Calculated properties

| Crystal | Symmetry | Functional | Remark | Mixing energy relative to MnSi2 and MnGe2 in the I4/mmm structure [meV atom⁻¹] |
|---|---|---|---|---|
| MnSiGe | Fmm2 | RPA@PBEsol | doubtful: it includes the strain energy of another functional's geometry | 30.88 |